DFT results

Within r²SCAN, hexagonal iron germanide is found to have a DOS near EF (about ±0.4 eV) of 0.567 states/eV per atom, a spin polarization near the Fermi level of -6.30 % and a largest local magnetic moment (spin contribution) of 2.146 μB. In experiments on FeGe (P6/mmm), the ordered moment is 1.67 μB (hexagonal, for Fe, 4.2 K). Within r2SCAN+rVV10, alpha-AuTi is found to have a DOS near EF (about ±0.4 eV) of 0.522 states/eV per atom. Ta substituting for Gd (TaGd) in anti-ThCr2Si2-type BiGd₂O₂ (25% Ta) was studied in vdW-DF-cx+U, where its DOS near EF (about ±0.4 eV) equals 0.333 states/eV per atom, its spin polarization near the Fermi level equals 8.56 %, its net magnetic moment of the simulation cell (spin only) equals 21.49 μB and its largest local magnetic moment (spin contribution) equals 6.883 μB. Within MVS, a neutral Li interstitial in Sc2IrInO8 (Cmmm) (24-atom cell) is found to have a DOS near EF (about ±0.4 eV) of 0.349 states/eV per atom. Pd2CuIn (P4/mmm) was studied in HSE, where its DOS near EF (about ±0.4 eV) equals 0.199 states/eV per atom. Within r2SCAN+SOC, a neutral Ca monovacancy (VCa) in intermetallic CaPtAuAl₂ (P4/nmm) (30-atom cell) is found to have a DOS near EF (about ±0.4 eV) of 0.464 states/eV per atom. Pb substituting for Ge (PbGe) in AlC₂GeMo₄ (P6̄m2) (1 in 4) was studied in DFT-LDA, where its DOS near EF (about ±0.4 eV) equals 0.602 states/eV per atom. Ru substituting for Rh (RuRh) (next to 8 Mg and 4 Rh) in intermetallic Mg₂WRh₃ (P4/mmm) (1 in 12) was studied in r²SCAN, where its DOS near EF (about ±0.4 eV) equals 0.661 states/eV per atom. P substituting for N (PN) in zirconium tungsten nitride (ZrWN) (P4/nmm) (1 in 8) was studied in GGA-PBEsol, where its DOS near EF (about ±0.4 eV) equals 0.823 states/eV per atom. Within r²SCAN, a neutral Al-on-Ti antisite (site 1 of 2) in Ti6CuAl (P-6m2) (24-atom cell) is found to have a DOS near EF (about ±0.4 eV) of 1.186 states/eV per atom. Within r²SCAN, a neutral Zn interstitial (Znᵢ) in intermetallic LaAg₄Zn₈ (C2/m) (26-atom cell) is found to have a DOS near EF (about ±0.4 eV) of 0.346 states/eV per atom. Na substituting for Ca (NaCa) in calcium gold tin germanide (Ca₃AuSn₃Ge₂) (P31m) (1 in 9) was studied in HSE, where its DOS near EF (about ±0.4 eV) equals 0.327 states/eV per atom.